DFT results

compound	space group	case	method	remark	volume per atom [Å³ per atom]
monoclinic ordered Sn$_{0.5}$Ge$_{0.5}$	C2/m	(001) in-plane biaxial strain of -0.8%	GFN1-xTB (tight binding)	-	28.0
trigonal Cu$_3$Ni$_2$	P$\bar{3}$m1	-	PBEsol	-	12.3
CuCd2GaS4	I-42m	-1.5% uniaxial strain along [001]	HSE06	-	22.1
monoclinic Au$_3$In$_2$Ni$_4$	C2/m	(001) in-plane biaxial strain of -2%	HSE06	-	14.6
trigonal Co$_2$IrSi$_5$Ti	P3m1	(0001) in-plane biaxial strain of +1%	PBEsol	-	14.1
tetragonal Cu$_2$Ir$_4$TiZr	P4/mmm	under 2 GPa	SevenNet-l3i5 (machine-learned potential)	doubtful: it relaxed to a cell whose proportions differ from the given one's by over 8%	14.8
trigonal Al$_3$O$_2$SY$_9$	P$\bar{3}$m1	-	HSE06	-	22.7
cubic FeMg$_4$Ni$_4$Ru$_3$Ta$_4$	P$\bar{4}$3m	-	PET-OMat-S (machine-learned potential)	-	14.6